Calculated properties

Calculations on the reaction GaH(g) + H* → GaH2* (insertion in a surface bond) at a surface N atom on H-covered (000-1) surface of AlN (three out of four top-layer atoms carry H, 1.00 nm² simulation cell) with rev-vdW-DF2//r2SCAN+rVV10 (remark: not checked against measurements) yield a forward reaction barrier from the adsorbed state of 1.26 eV, an ETS relative to separated reactants of -0.07 eV and an activation energy of the reverse reaction of 1.32 eV. With r2SCAN on r2SCAN+rVV10 geometries, we obtain for the reaction Si-O + CH3OH → Si-OCH3 + H-O of one molecule with one Si-O bond in borophosphosilicate glass (Si28B6P4O75, B:P:Si = 3:2:14) (via the lowest-energy TS located among the bonds studied) (remark: barely checked against measurements; the glass is a bond-switching model; probably about 0.2 eV too low, to judge by coupled cluster on molecules; a higher saddle may lie on the way) a reaction barrier measured from the molecule's most stable state beside the bond of 0.66 eV. With HSE06-D3(BJ)//r2SCAN+rVV10, we obtain for the reaction O-H* + Si2Cl6 + NH3 → O-Si(SiCl3)Cl2* + NH3·HCl (first ligand exchange; SiCl3 = trichlorosilyl) on hydroxylated α-cristobalite SiO2(101) (single silanols, 4.9 OH/nm²) (calculated in a cell of 1.63 square nanometers) (remark: r2SCAN+rVV10 missed its lab check on barriers; the saddle covers only part of the step) a barrier height ΔE‡ referenced to the adsorbed reactant state of 0.37 eV and a TS energy relative to isolated reactants of -1.12 eV. Calculations on the reaction GeH3SiH3(g) → GeH2SiH3* + H* (dissociative adsorption) at the two atoms of one dimer (bare Si and bare Si) on otherwise chlorine-covered, 2×1-reconstructed (001) surface of silicon (calculated in a cell of 2.36 square nanometers) with r2SCAN+rVV10 (remark: this method missed its lab check on barriers) yield a barrier height ΔE‡ referenced to the adsorbed reactant state of 0.33 eV, a TS energy relative to isolated reactants of -0.46 eV and an activation barrier for the reverse reaction of 2.17 eV. With HSE06-D3(BJ)//r2SCAN+rVV10, we obtain for the reaction GeH3SiH3(g) + H* → SiH3* + GeH4(g) (exchange with a surface group; the two bonds swap partners) at a surface Ge atom on H-terminated Ge(110) (cell cross-section 1.36 nm² parallel to the surface) (remark: not checked against measurements) a forward reaction barrier from the adsorbed state of 2.19 eV, an ETS relative to separated reactants of 1.82 eV, an activation energy of the reverse reaction starting from the adsorbed products of 2.37 eV and a maximum uphill energy along the full pathway through desorption, from any state to any later one of 2.19 eV. With r2SCAN+rVV10, we obtain for the etch step O2(g) → 2 O (each on 2 C) (O2 breaking its O-O bond) on free sheet of graphene (simulation cell with a 1.30 nm² cross-section parallel to the surface) (remark: not checked against measurements; a lower path may exist) an intrinsic barrier from the adsorbed state of 3.62 eV, a transition state energy with respect to the separated reactants of 3.49 eV, an activation energy of the reverse reaction of 1.63 eV and an overall energy barrier (largest energy rise from any state to any later state) of 3.62 eV. With rev-vdW-DF2//r2SCAN+rVV10, we obtain for the reaction BH3(g) → BH2* + H* (dissociative adsorption; BH2 goes to the Ge atom and H to the Sn atom) at neighbouring atoms of two dimers in one row (bare Ge and bare Sn) on clean germanium (001) surface with a 2×1 reconstruction (cell cross-section 2.56 nm² parallel to the surface) (remark: r2SCAN+rVV10 missed its lab check on barriers) a forward reaction barrier from the adsorbed state of 0.88 eV and an ETS relative to separated reactants of -0.30 eV. Calculations on the reaction Si-O + HBr → Si-Br + H-O of one molecule with one Si-O bond in fluorinated silicate glass (SiOF) containing 7 at.% F (Si36F8O68 cell) (via the lowest-energy TS located among the bonds studied) with r2SCAN+rVV10 (remark: barely checked against measurements; the glass is a bond-switching model; probably about 0.2 eV too low, to judge by coupled cluster on molecules) yield a reaction barrier measured from the molecule's most stable state beside the bond of 1.33 eV. Calculations on the reaction O-H* + (O)2InMe* → (O)3In* + CH4 (later ligand exchange; following O-H* + InMe3 → O-InMe2* + CH4 and then O-H* + O-InMe2* → (O)2InMe* + CH4; the grafted In is bonded to two O and one OH of the surface) on hydroxylated α-Al2O3(0001), with 15.3 bridging OH per nm² (1.37 nm² cell) with rev-vdW-DF2//r2SCAN+rVV10 (remark: r2SCAN+rVV10 missed its lab check on barriers) yield a barrier height relative to the starting point of the path of 2.03 eV and an Ea,rev (from adsorbed products) of 0.81 eV. Calculations on the reaction N-SiH2(NEt2)* + N2H4 → N-SiH2(NHNH2)* + HNEt2 (co-reactant's ligand exchange; following N-H* + SiH2(NEt2)2 → N-SiH2(NEt2)* + HNEt2; the grafted Si is bonded to one NH of the surface) on β-Si3N4(0001) with 6.0 NH2 and 6.0 NH per nm² (1.50 nm² cell) with HSE06-D3(BJ)//r2SCAN+rVV10 with a ωB97M-V cluster correction (remark: r2SCAN+rVV10 missed its lab check on barriers) yield a barrier height ΔE‡ referenced to the adsorbed reactant state of 1.59 eV, a TS energy relative to isolated reactants of 1.17 eV, an Ea,rev (from adsorbed products) of 1.48 eV and a maximum rise in energy from any state to a later one on the full reaction and desorption profile of 1.59 eV. With ωB97M-V//r2SCAN+rVV10, we obtain for the etch step *GaCl + HCl(g) → *GaCl-Cl + H (on 1 N), where Cl is shared with Ga and Ga (HCl splitting its H-Cl bond) on GaN(0001):Cl (3 Cl per 4 top Ga) (Ga site, starting bonds (Å): N 1.94, N 1.95, N 1.97, Cl 2.17, cell 1.05 nm²) (remark: not checked against measurements; a higher saddle may lie on the way; a lower path may exist; the polar slab has an unscreened field; the saddle covers only a later part of the step) an intrinsic barrier from the adsorbed state of 2.25 eV, a transition state energy with respect to the separated reactants of 2.06 eV and an overall energy barrier (largest energy rise from any state to any later state) of 2.25 eV. Calculations on the ligand transfer F* + B(OCH3)3 → OCH3* + BF(OCH3)2, which hands OCH3 to a top La atom (originally bonded to 9 F) on LaF3(0001) surface (simulation cell with a 1.33 nm² cross-section parallel to the surface) with HSE06-D3(BJ)//r2SCAN+rVV10 (remark: r2SCAN+rVV10 missed its lab check on barriers; a higher saddle may lie on the way; a lower path may exist; the saddle covers only a later part of the step) yield an intrinsic barrier from the adsorbed state of 1.25 eV and a transition state energy with respect to the separated reactants of 0.03 eV.